Simulation summary

1. TaSi2 (P6222, #180), Mg atom occupying a Ta lattice site (Mg(Ta)): RPBE on r²SCAN geometries (remark: not checked against measurements) solution energy (against bulk Mg and bulk Ta) 2.53 eV